Simulation summary

r2SCAN+rVV10 run on Ta2NiSe5 (Cmcm), (010) surface, ending in 2 Se over 2 Se and Se finished: work function = 5.11 eV